| compound | space group | method | low-frequency dielectric constant |
|---|---|---|---|
| TaAsO<sub>4</sub> | No. 2 | DFT-r2SCAN | 17.4 |
| Ga<sub>2</sub>GeTe<sub>4</sub> | No. 82 | r²SCAN and r²SCAN+rVV10 | 16.1 |
| AgMoO<sub>3</sub>F | No. 11 | DFT-r2SCAN | 15.6 |
| Gd<sub>2</sub>Si<sub>2</sub>O<sub>7</sub> | No. 12 | r²SCAN and HSE06 | 9.1 |